Calculated properties

Ti₄WBi₂ (space group I4/mcm) by r²SCAN -> hydrostatic bulk modulus 77.3 GPa
Ba₃RuO₇ (space group P4/mbm) by r²SCAN -> field gradient Vzz (Ru) -2.37 ×10²¹ V/m², field gradient's asymmetry (Ru) 0.82, quadrupole coupling size (Ru) 26.4 MHz, highest NQR line (Ru) 7.18 MHz